First-principles data

1. W2Ta in Cmmm, #65: hybrid DFT (HSE06) volume 16.4 Å³ per atom
2. TiIrAl2 in Cmmm, #65: DFT (PBEsol) (remark: doubtful: it relaxed to a cell whose proportions differ from the given one's by over 8%) volume 14.7 Å³ per atom
3. Pt2Au in I4/mmm, #139: SCAN+rVV10 volume 15.4 Å³ per atom
4. NiCuSn4 in P4/mmm: hybrid DFT (HSE06) volume 21.2 Å³ per atom